Computed values

crystal & space group & system & method & remark & result \\
\hline
Ir2RhGa6 & P-3m1 & - & GGA-PBEsol & - & density of states within about 0.4 eV of the Fermi level 0.420 states/eV per atom \\
Si2Te2I & P-1 & two-dimensional structure, N = 4 layers & rVV10 & - & ionization potential 4.92 eV \\
SrCoAsO6 & P312 & - & r²SCAN & - & largest spin moment on one atom 1.337 μB \\
ordered SnS0.2Te0.8 & R-3m & (11-20) surface plane, film 4.4 angstroms in thickness & GGA-PBEsol & - & mean distance to the nearest neighbour 2.832 Å; distance between the film's outermost nuclei 2.286 Å; shortest distance between two atoms 2.618 Å \\
La2AuGe & Fm-3m & (110) surface plane, film 10.5 angstroms in thickness & HSE & doubtful: it includes the strain energy of another functional's geometry & surface energy 0.74 J/m2 \\
ordered MoSe0.5Te1.5 & P2/m & - & r2SCAN+rVV10 & - & hole mass (harmonic mean over directions) 1.998 m_e \\
ZnHfN2 & P3m1 & (11-20) surface plane, film 4.8 angstroms in thickness & HSE12 & - & computed band gap 2.98 eV \\
4H-ZnS & P63mc & beryllium replacing zinc (site 1 of 2), sublattice concentration 1/16 & r²SCAN & - & substitution energy -0.25 eV \\